DFT-PBEsol predicts that HfSiSe in P4/nmm has a phonon-limited electrical resistivity at 300 K in the lowest-resistivity direction of 13.75 μΩ·cm, a ρ_max/ρ_min over crystal directions of 3.31 and an electrical resistivity of a square nanowire 8 nm wide at 300 K of 53.8 μΩ·cm. DFT-r2SCAN gives HgIn₃ in R3̄m a ΔHf of 0.0 eV per atom. optB86b-vdW gives cubic caesium tin iodide in Pm3̄m a theoretical density of 4.50 g/cm³. DFT-HSE06 predicts that LiRhS₂ in P3̄m1 has a calculated Eg^dir of 2.20 eV. r2SCAN+rVV10 gives NaCa₃Ag₂O₆ in Cm a theoretical density of 4.75 g/cm³, a ΔE vs. competing phases of 58 meV atom⁻¹, an E_coh of 4.51 eV per atom and a total density of states (TDOS) at EF of 0.09 per eV per atom. DFT-r2SCAN gives BaCd2Ge2 in I4/mmm a magnetic moment per atom of 0.0 μB/atom. r2SCAN, averaged at 300 K predicts that Li₈TeO₆ in R3̄ has an average effective mass of holes of 7.64 m0. DFT-HSE06 gives gallium(I) tetrachloroaluminate in P4/n a calculated energy gap of 5.1 eV. DFT-r2SCAN predicts that CsRh2S2 in I4/mmm has a root mean square Fermi velocity of 4.07 10⁵ m/s and a ratio of the second-smallest to the smallest plasma frequency of 2.5. DFT-r2SCAN predicts that GaAl(PO₄)₂ in C2 has a theoretical density of 2.78 g/cm³, a ΔE vs. competing phases of 8 meV atom⁻¹ and an E_coh of 5.57 eV per atom. r2SCAN with spin-orbit coupling predicts that SrAgBi in P6₃/mmc has an energy gap at the r²SCAN level with spin–orbit interaction of 0.00 eV. HSE06+D3 predicts that Bi₂S₂ICl in Pmm2 has a magnetic moment per atom of 0.0 μB/atom. r2SCAN+rVV10 predicts that KZnSn in P6₃/mmc has a net transport spin polarization along the majority-spin direction of -28 %, a root mean square Fermi velocity of 6.56 10⁵ m/s, a ħω_p (minimum over directions) of 1.89 eV, a product of bulk resistivity and electron mean free path of 22.3 10⁻¹⁶ Ω m², a minimum ρλ over the transport axes of 16.6 10⁻¹⁶ Ω m² and a ρλ along the worst axis of 71.7 10⁻¹⁶ Ω m². DFT-r2SCAN gives CsGeIO₆ in P312 a cell volume per atom of 17 A^3/atom. DFT-PBEsol predicts that ThRhSi2 in Cmcm has a magnetic moment per atom of 0.0 μB/atom. r2SCAN+rVV10 predicts that MgInCl3 in R-3c has a magnetic moment per atom of 0.0 μB/atom. r2SCAN+rVV10 gives monoclinic lanthanum orthoniobate a magnetic moment per atom of 0.0 μB/atom. DFT-r2SCAN predicts that LiZnInS₂ in R3m has a theoretical density of 4.14 g/cm³ and a ΔE vs. competing phases of 58 meV atom⁻¹. DFT-r2SCAN gives Na₂MgGeS₄ in I4̄2m a high-frequency relative permittivity of 4.48, a minimum optical vibrational frequency of 70 cm-1, a highest zone-centre phonon wavenumber with the longitudinal-optical (LO) correction of 419 cm-1 and a frequency ω for in-phase motion of sodium and its periodic copies of 124 cm-1. DD-r2SCANH with spin-orbit coupling predicts that NaBiTi2O6 in R3 has a DD-r²SCANH direct–fundamental gap difference Eg,dir − Eg of 0.07 eV. r2SCAN+rVV10 predicts that lithium beryllium phosphate in Pna2₁ has a minimum optical phonon frequency at q = 0 of 121 cm-1 and a highest zone-centre phonon wavenumber with the longitudinal-optical (LO) correction of 1207 cm-1. DFT-r2SCAN gives K₂Be(CO₃)₂ in C2 a high-frequency relative permittivity of 2.21, a minimum optical vibrational frequency of 75 cm-1, a highest zone-centre phonon wavenumber with the longitudinal-optical (LO) correction of 1616 cm-1 and a Pekar factor 1/ε∞ − 1/ε_0 of 0.263. DFT-r2SCAN gives BaAgPS₄ in I4̄ a magnetic moment per atom of 0.0 μB/atom. PBEsol with the coupling to phonons predicts that GaAlB in P3̄m1 has a linear specific heat coefficient of 2.92 mJ/(mol K²). r2SCAN+rVV10 predicts that Cs₂KRhF₆ in Fm3̄m has a cell volume per atom of 18 A^3/atom. DFT-r2SCAN gives SrCaTiO4 in I4mm a cell volume per atom of 13 A^3/atom. r2SCAN+rVV10 gives CuTiS₂ in P6₃mc a cell volume per atom of 16 A^3/atom. DFT-r2SCAN predicts that Cs₂LiAsO₄ in Cmc2₁ has a Raman shift of the most intense peak of 818 cm-1, a dS/dΩ of the strongest Raman line with ω > 50 cm⁻¹ of 29.6 10⁻⁹ per cm and steradian, a total Raman dS/dΩ (non-LO modes with ω > 50 cm⁻¹) of 184.5 10⁻⁹ per cm and steradian, an integrated intensity of the dominant Raman line normalised to the sum over all lines above 50 cm⁻¹ (LO lines excluded) of 16 % and a maximum zone-center phonon frequency without the nonanalytic correction of 845 cm-1. r2SCAN+rVV10, from the Fermi surface gives CsP₂ in P2₁/m an average plasma frequency ωp of 1.89 eV. r2SCAN+U predicts that the (01-12) surface of NiMnF6 in R-3 has a valence band maximum below the vacuum level of 9.6 eV. DFT-r2SCAN predicts that PdGaO₂ in R3̄m has a cell volume per atom of 11 A^3/atom. DFT-PBEsol predicts that Ca₂MgTl₃ in P4/mmm has a magnetic moment per atom of 0.0 μB/atom.